Computed values

In2AlN3 (space group P3m1) was studied in HSE06@PBE, where its calculated E_g^dir equals 1.319 eV.
Within vdW-DF-cx, As2SSe2 (space group C2/m) (under 0.5 GPa) is found to have a V/N of 23 Å³/atom.
Within HSE06, In7PAs4Sb2 (space group R3m) (biaxially strained by +1.5% in the (10-10) plane) is found to have a calculated band gap of 0.0 eV.
Within r²SCAN, ZrTi4Se10 (space group P-3m1) is found to have an average DOS within approximately ±0.4 eV of the Fermi level of 0.283 states/eV per atom.
Within r²SCAN, Cd2Pb2SSe3 (space group Cm) (under 4.5 GPa) (remark: doubtful) is found to have an average electron effective mass of 0.21 m0.
Within HISS, CrBiCl6 (space group C2) (UUD spin structure) is found to have a highest spin magnetic moment among all atomic sites of 2.798 Bohr magnetons and a relative energy (ferromagnetic start = 0) of -0.725 meV per Cr atom.
Within HLE16, HRhS2 (space group Pmn21) is found to have a hole effective mass (harmonic mean over directions) of 1.162 m0.
Within PBEsol, Sn2CoMn3V2 (space group R3m) is found to have a heat of formation of -0.1 eV atom⁻¹.
Ga4Pb4GeS12 (space group P-421c) (biaxially strained by +1.2% in the (001) plane) was studied in HSE06, where its calculated band gap equals 3.3 eV. Experimentally, unstrained Ga4Pb4GeS12 (tetragonal, P-421c) has a band gap of 2.35 eV (approximate).
Ga2MnNiZn4 (space group P4/mmm) was studied in MGGAC (remark: not the ground state), where its calculated band gap equals 0.0 eV.
Mn3CuPtNi7 (space group Pmmm) was studied in PBEsol, where its heat of formation equals -0.1 eV atom⁻¹.
ilmenite-type zinc metatitanate (biaxially strained by +2% in the (0001) plane) was studied in HSE06, where its V/N equals 11 Å³/atom.